cobalt disilicide (CoSi2) (Fm-3m), He bound to the Co vacancy, He adjacent to 8 Si and 5 Co, E_f(vacancy) included, reference states: He gas for the solute, pure Co for the removed atom
functional: RPBE on rescaled r²SCAN geometries
remark: not checked against measurements; a site further from the vacancy may bind it more
energy of solution ΔE_sol (ZPE not included): 4.19 eV
heat of solution with the ZPE correction calculated in r2SCAN: 4.32 eV

zirconium(IV) carbide (ZrC) (Fm-3m), interstitial F (F(i)), preferred site, F from HF with H2 evolution
functional: r²SCAN+rVV10 on rescaled r²SCAN geometries
remark: not checked against measurements
energy of solution ΔE_sol (ZPE not included): 1.89 eV
heat of solution with the ZPE correction calculated in r2SCAN: 1.83 eV

interstitial Ir in Si-rich a-SiN:H (13 at.% H), q = -1, midgap Fermi level, mean over the most stable site in each supercell
functional: r2SCAN meta-GGA
remark: not checked against measurements; the glass is a bond-switching model
heat of solution relative to bulk Ir: 0.00 eV
E_sol vs. isolated Ir atom: -7.10 eV

trimolybdenum silicide (Mo3Si) (Pm-3n), interstitial Pt (Pt(i))
functional: r2SCAN meta-GGA
remark: not checked against measurements; a lower, disordered structure isn't counted
dissolution energy of Pt, referenced to bulk Pt: 5.81 eV

amorphous phase of InGaZnO4, one Ar atom, lowest-energy interstitial site of one cell, centre 1.12 Å from the nearest pristine host atom, shortest contact with the host Ar···O 2.69 Å
functional: PBE0-D3(BJ) on r²SCAN+rVV10 geometries
remark: not checked against measurements; a learned potential made the glass; bonds of the glass change
incorporation energy E_inc (free-gas reference, negative means bound): 1.41 eV

tungsten hemicarbide (W2C) (P-31m), Ir on the W site (IrW)
functional: PBEsol on r²SCAN geometries
remark: not checked against measurements
heat of solution of iridium (references: bulk Ir and bulk W): 1.24 eV

titanium carbosilicide (Ti3SiC2) (P63/mmc), interstitial Ag (Ag(i))
functional: RPBE on r²SCAN geometries
remark: not checked against measurements
dissolution energy of Ag, referenced to bulk Ag: 2.22 eV

hafnium(III) nitride (HfN) (Fm-3m), Pd on the N site (PdN)
functional: PBEsol on r²SCAN geometries
remark: not checked against measurements
dissolution energy of Pd with bulk Pd and N2 as reference states: 6.51 eV

molybdenum hemicarbide (Mo2C) (Pbcn), interstitial Na (Na(i))
functional: r2SCAN meta-GGA
remark: not checked against measurements
dissolution energy of Na, referenced to bulk Na: 6.44 eV

a-SiOₓ with x = 1.5 and one extra Co atom, charge state q = 0, lowest-energy site per supercell, averaged over supercells
functional: HSE06 on r²SCAN geometries
remark: not checked against measurements; the glass is a bond-switching model
E_sol vs. isolated Co atom: -1.13 eV

interstitially incorporated Ni in amorphous ZrSiO4, q = +3, midgap Fermi level, mean over the most stable site in each supercell
functional: HSE06 on r²SCAN geometries
remark: not checked against measurements; a learned potential made the glass; charge or spin leaves the guest in some cells; an electronic state is unsure; this method may prefer other sites
E_sol vs. isolated Ni atom: -1.88 eV

hafnium diboride (HfB2) (P6/mmm), Al on the Hf site (AlHf), chemical potentials bounded by the elemental phases or spontaneous vacancy formation, competing compounds not considered
functional: RPBE on r²SCAN geometries
remark: not checked against measurements; may not be converged with the cell's size
dissolution energy of Al from bulk Al (Hf-rich): 3.39 eV
dissolution energy of Al from bulk Al (B-rich): 0.46 eV

interstitially incorporated Bi in amorphous TaC, relaxation started from the biggest holes in the network, averaged over sites
functional: r2SCAN meta-GGA
remark: not checked against measurements; a learned potential made the glass; the glass settled further at some sites
heat of solution relative to bulk Bi: 2.64 eV

iridium monosilicide (IrSi) (Pnma), Fe on the Ir site (FeIr)
functional: PBEsol on r²SCAN geometries
remark: not checked against measurements
heat of solution of iron (references: bulk Fe and bulk Ir): 0.75 eV

moly disilicide (MoSi2) (I4/mmm), Ga on the Mo site (GaMo), chemical potentials bounded by the elemental phases or spontaneous vacancy formation, competing compounds not considered
functional: RPBE on r²SCAN geometries
remark: not checked against measurements; may not be converged with the cell's size
dissolution energy of Ga from bulk Ga (Mo-rich): 4.38 eV
dissolution energy of Ga from bulk Ga (Si-rich): 3.00 eV

hafnium(IV) carbide (HfC) (Fm-3m), Si on the Hf site (SiHf), chemical potentials bounded by the elemental phases or spontaneous vacancy formation, competing compounds not considered
functional: RPBE on r²SCAN geometries
remark: not checked against measurements
dissolution energy of Si from bulk Si (Hf-rich): 4.58 eV
dissolution energy of Si from bulk Si (C-rich): 3.46 eV

zirconium (Zr) (P63/mmc), substitutional K (KZr)
functional: RPBE on r²SCAN geometries
remark: not checked against measurements
dissolution energy of K, referenced to bulk K: 3.42 eV

interstitially incorporated Au in amorphous Ta39Al14N47, relaxation started from the biggest holes in the network, averaged over sites
functional: PBEsol on r²SCAN geometries
remark: not checked against measurements; a learned potential made the glass
heat of solution relative to bulk Au: 1.65 eV

interstitially incorporated Na in amorphous Ru46W28N26, relaxation started from the biggest holes in the network, averaged over sites
functional: RPBE on r²SCAN geometries
remark: not checked against measurements; a learned potential made the glass; the glass settled further at some sites
heat of solution relative to bulk Na: 0.82 eV

titanium monosilicide (TiSi) (Pnma), Ca on the Ti site (CaTi)
functional: r2SCAN meta-GGA
remark: not checked against measurements
heat of solution of calcium (references: bulk Ca and bulk Ti): 2.50 eV

cobalt monosilicide (CoSi) (P213), B bound to the Co vacancy, vacancy creation plus B insertion beside 3 Co and 4 Si, B2H6 dissociating to supply B and give off H2, removed Co at the pure element's chemical potential
functional: RPBE on rescaled r²SCAN geometries
remark: not checked against measurements
energy of solution ΔE_sol (ZPE not included): 3.75 eV
heat of solution with the ZPE correction calculated in r2SCAN: 3.40 eV

Ta2AlC (P63/mmc), Cd on Ta's site
functional: PBEsol on r²SCAN geometries
remark: not checked against measurements
heat of solution of cadmium (references: bulk Cd and bulk Ta): 3.41 eV

a-Si:H with C_H = 10 at.% (simulation cell: H12Si108), one Xe atom, lowest-energy interstitial site of one cell, centre 2.55 Å from the nearest pristine host atom, shortest contact with the host Xe···H 2.72 Å
functional: rev-vdW-DF2 on r²SCAN+rVV10 geometries
remark: not checked against measurements; a learned potential made the glass
incorporation energy E_inc (free-gas reference, negative means bound): -0.23 eV

Ni2Al3 (P-3m1), I trapped at a vacancy of Al, the lowest of the inequivalent Al sites, I next to 5 Ni and 6 Al, including the vacancy's formation, I taken from I2 gas, removed Al referred to the pure element
functional: RPBE on rescaled r²SCAN geometries
remark: not checked against measurements
energy of solution ΔE_sol (ZPE not included): 3.44 eV
heat of solution with the ZPE correction calculated in r2SCAN: 3.46 eV

Ta4N5 (I4/m), Zr on the Ta site (ZrTa), chemical potentials bounded by the elemental phases or spontaneous vacancy formation, competing compounds not considered
functional: RPBE on r²SCAN geometries
remark: not checked against measurements
dissolution energy of Zr from bulk Zr (Ta-rich): -1.20 eV
dissolution energy of Zr from bulk Zr (N-rich): -2.97 eV

Ti2AlC (P63/mmc), F bound to the Ti vacancy, F with 3 Ti neighbors, one Al vacates its site to form the antisite Al_Ti, incl. vacancy formation, μ_F from the HF/H2 couple, μ_Ti from pure Ti
functional: r²SCAN+rVV10 on rescaled r²SCAN geometries
remark: not checked against measurements
energy of solution ΔE_sol (ZPE not included): 2.25 eV
heat of solution with the ZPE correction calculated in r2SCAN: 2.19 eV

dimolybdenum nitride (Mo2N) (I41/amd), interstitial Re (Re(i))
functional: optB86b-vdW on r²SCAN geometries
remark: not checked against measurements; the host's order may not be its lowest; the perfect host can distort, which makes this less sure; a lower, disordered structure isn't counted
dissolution energy of Re, referenced to bulk Re: 6.68 eV

tantalum disilicide (TaSi2) (P6222), Y on the Ta site (YTa)
functional: optB86b-vdW on r²SCAN geometries
remark: not checked against measurements
heat of solution of yttrium (references: bulk Y and bulk Ta): 1.18 eV

TaC (Fm-3m), Fe on Ta's site, rich limits set by the pure elements or spontaneous vacancies, ignoring other compounds
functional: r2SCAN meta-GGA
remark: not checked against measurements
dissolution energy of Fe from bulk Fe (Ta-rich): 1.96 eV
dissolution energy of Fe from bulk Fe (C-rich): 1.33 eV

amorphous SiOₓ with x = 1.75 (modelled as Si40O70), one He atom, at one cell's lowest site, centred 3.13 Å from the nearest atom of the undisturbed glass, closest contact He to O 3.12 Å
functional: PBE0-D3(BJ) on r²SCAN+rVV10 geometries
remark: not checked against measurements; the glass is a bond-switching model
incorporation energy E_inc (free-gas reference, negative means bound): -0.06 eV

Nb4N3 (I4/mmm), Hf on the Nb site (HfNb), energetically preferred site among the inequivalent ones
functional: optB86b-vdW on r²SCAN geometries
remark: not checked against measurements
heat of solution of hafnium (references: bulk Hf and bulk Nb): -1.05 eV

divanadium nitride (V2N) (P-31m), Ge on the vanadium site (Ge(V)), chemical potentials bounded by the elemental phases or spontaneous vacancy formation, competing compounds not considered
functional: PBEsol on r²SCAN geometries
remark: not checked against measurements
dissolution energy of Ge from bulk Ge (V-rich): 3.35 eV
dissolution energy of Ge from bulk Ge (N-rich): 1.67 eV